{"compound": "solid C6H17BClN (SMILES CC[N+]([BH2-]Cl)(CC)CC)", "system": "molecular crystal, space group P21, 2 formula units per primitive cell", "method": "PBE0-D4//rev-vdW-DF2", "remark": "the same calculation in rev-vdW-DF2 missed its lab check on differences between like compounds; melting and decomposition are ignored", "log10 of the vapor pressure in Pa (25 °C)": 1.4, "log10 of the vapor pressure in Pa (50 °C)": 2.5, "log10 of the vapor pressure in Pa (100 °C)": 4.3, "log10 of the vapor pressure in Pa (150 °C)": 5.6, "sublimation temperature at a vapor pressure of 1 Torr [K]": 314}
{"compound": "solid Re(C10H8N)(CO)3 (C10H8N has SMILES C1=C[N-]C(=C2C=CC=C2)C=C1)", "system": "molecular crystal, space group P21/c, 4 formula units per primitive cell", "method": "PBE0-D4//rev-vdW-DF2", "remark": "the same calculation in rev-vdW-DF2 missed its lab check on differences between like compounds; melting and decomposition are ignored; this method overstates metal-organics' vapor pressures, on average over tenfold; a very soft mode may overstate the entropy and pressure", "log10 of the vapor pressure in Pa (25 °C)": -1.7, "log10 of the vapor pressure in Pa (50 °C)": -0.2, "log10 of the vapor pressure in Pa (100 °C)": 2.2, "log10 of the vapor pressure in Pa (150 °C)": 4.0, "sublimation temperature at a vapor pressure of 1 Torr [K]": 372}